DFT results

formula & symmetry & system & functional & change in volume [%] \\
\hline
TaNiSi2 & I4/mmm & at 5 GPa & PBEsol & -2.369 \\
Ge3Ta5C5Sn3 & P3m1 & at 8 GPa & rev-vdW-DF2 & -6.423 \\
TiSiO4 & R-3m & at 8 GPa & PBE & -6.330 \\
Ga5Al2SbAs6 & R3m & at 4 GPa & PBEsol & -5.254 \\